DFT results

Hf<sub>2</sub>As<sub>2</sub>S (P-3m1) / r²SCAN / cell volume per atom 23.7 A^3/atom
PbMg<sub>5</sub>S<sub>3</sub>Se<sub>3</sub> (Cm), at p = 2 GPa / DFT-LDA / cell volume per atom 24.5 A^3/atom
NiSnS3 (R3m) / rev-vdW-DF2 / cell volume per atom 18.5 A^3/atom
WNb<sub>2</sub>VO<sub>8</sub> (Pm), under uniaxial strain of +3% in the [100] direction / GGA-PBEsol / cell volume per atom 11.1 A^3/atom